Calculated properties

crystal	space group	functional	shear modulus [GPa]	Young's modulus [GPa]
cubic Ba₂HfSnO₆	Fm3̄m, no. 225	r²SCAN+rVV10	106	264
tetragonal Ru₄Rh₅	I4/mmm, no. 139	r²SCAN	188	468
trigonal Ta₆CN₂	P3̄1m, no. 162	r²SCAN	140	363
tetragonal AlTi₄N₄	I4/m, no. 87	r²SCAN	133	336
tetragonal LaRh₂Si₂	I4/mmm, no. 139	r²SCAN	83	205
tetragonal Fe₂Au	I4/mmm, no. 139	r²SCAN	47	128
Mg7VO8	Fm-3m	r²SCAN	130	311
GeSb2O6	P312	r²SCAN+D4	65	167
monoclinic FeInGaO₄	P2/m, no. 10	r²SCAN+U	57	154
Cu2W4O11Te2	Immm	r²SCAN	41	100
monoclinic Sc₂FeGe₂	C2/m, no. 12	r²SCAN	65	161
trigonal Ni₂Cu₅Sn₄Sb₄	P3̄m1, no. 164	r²SCAN	36	95
Mn2Cr5SbO12	P-3m1	r²SCAN	71	188
trigonal CaPb₂ZnTe₂O₁₂	P3̄, no. 147	r²SCAN+rVV10	50	130
orthorhombic Co₂O₃	Pbcn, no. 60	r²SCAN	179	444
tetragonal Zr₂Cd₃	I4/mmm, no. 139	r²SCAN	44	113